Calculated properties

Task: estimate the DFT-r2SCAN result for a (0 0 1)-oriented MnP-type NiSi surface [Pnma, No. 62] (ISPIN = 1).
Answer: work function 4.51 eV
When NiSi (Pnma) is measured, the work function is 4.82 eV.

Task: estimate the DFT-r2SCAN result for a (1 1 0)-oriented Mn$_2$AlO$_6$ surface [P4$_2$/mnm, No. 136].
Answer: work function 7.20 eV

Q: What does DFT-r2SCAN give for the (201) surface of Hf2ZrTa2Fe2Os5Ir3Al5 [C2] (no spin)?
A: The work function is 4.56 eV.

Task: estimate the DFT-r2SCAN result for a (1 3 1)-oriented HfZr$_2$C$_2$ surface [C2/c, No. 15].
Answer: work function 3.50 eV

Task: estimate the DFT-r2SCAN result for a (10-10)-oriented Ru$_3$Sb surface [P6$_3$/mmc, No. 194].
Answer: work function 4.47 eV

Q: What does DFT-PBEsol give for the (11-24) surface of LaOsSiH2 [P63/mmc]?
A: The work function is 3.73 eV.

Task: estimate the DFT-r2SCAN result for a (1 0 2)-oriented Ru$_2$AlSi surface [P4/mmm, No. 123].
Answer: work function 4.77 eV

Task: estimate the r²SCAN+rVV10 result for a (0001)-oriented K$_2$Sc$_6$Te$_9$ surface [P-62m, No. 189].
Answer: work function 1.08 eV

Q: What does DFT-PBEsol give for the (01-13) surface of Ca4Cu2Te3 [P-3m1]?
A: The work function is 3.25 eV.

Task: estimate the r²SCAN+rVV10 result for a (1 1 1)-oriented LaAgSb$_2$ surface [P4/nmm, No. 129].
Answer: work function 3.99 eV

Q: What does DFT-r2SCAN give for a (1 1 0)-oriented Pa$_3$O surface [Immm, No. 71]?
A: The work function is 3.19 eV.

Task: estimate the DFT-r2SCAN result for a (0 0 1)-oriented ZrZn$_3$Al$_4$ surface [P4/mmm, No. 123].
Answer: work function 4.21 eV

Q: What does DFT-r2SCAN give for the (10-11) surface of AlB2-type MnB2 [P6/mmm]?
A: The work function is 4.80 eV.
In the lab, MnB2 (P6/mmm) shows a work function of 4.14 eV (thermionic constant term, thermionic emission).

Task: estimate the DFT-r2SCAN result for a (10-13)-oriented HfNi$_3$ surface [P6$_3$/mmc, No. 194] (ISPIN = 1).
Answer: work function 4.32 eV

Task: estimate the r²SCAN+rVV10 result for a (0 0 1)-oriented BiNiFeSbS$_2$ surface [P2$_1$, No. 4].
Answer: work function 4.71 eV

Task: estimate the DFT-r2SCAN result for a (3 3 1)-oriented C15 NaAu$_2$ surface.
Answer: work function 3.73 eV

Q: What does DFT-r2SCAN give for the (001) surface of TiPt5Al [P4/mmm]?
A: The work function is 4.55 eV.

Task: estimate the DFT-r2SCAN result for a (0 0 1)-oriented Zr$_2$O$_3$ surface [P-4m2, No. 115].
Answer: work function 3.23 eV

Q: What does DFT-r2SCAN give for the (103) surface of SrCrO3 [P4/mmm]?
A: The work function is 4.46 eV.

Q: What does r²SCAN+rVV10 give for a (0001)-oriented Bi$_3$Se$_4$ surface [R-3m, No. 166]?
A: The work function is 4.67 eV.

Task: estimate the r²SCAN+D4 result for a (2 0 -1)-oriented Nb$_2$PtTe$_6$ surface [C2/m, No. 12].
Answer: work function 4.74 eV

Task: estimate the r²SCAN+rVV10 result for a (2 1 0)-oriented LiIrIn$_2$ surface [Fm-3m, No. 225].
Answer: work function 3.83 eV

Q: What does DFT-r2SCAN give for the (112) surface of LaMg2Zn4 [I4/mmm]?
A: The work function is 3.75 eV.

Task: estimate the r²SCAN+rVV10 result for a (3 3 1)-oriented Ti$_2$VW surface [Fm-3m, No. 225].
Answer: work function 4.10 eV